Nb2 Pt1 S8 Ti1 (space group P3m1, no. 156) / DFT (PBEsol) / density of states within about 0.4 eV of the Fermi level 0.379 states/eV per atom
SrMg2Rh2 (space group I4/mmm), Ca substituting for Mg, 25% Ca / r2SCAN meta-GGA / lattice constant a 4.419 Å / lattice constant c 11.32 Å / mean distance from the doped site to its 4 nearest neighbours 2.792 Å / change in volume per atom 5.348 %
HfTaS3Se (space group Pm), sheet, 2 layers / HSE06+D3(BJ) (remark: doubtful) / work function 5.18 eV
Ba1 In5 Y4 (space group P4/mmm, no. 123) / SOGGA (remark: doubtful: it includes the strain energy of another functional's geometry) / energy of formation -0.52 eV per atom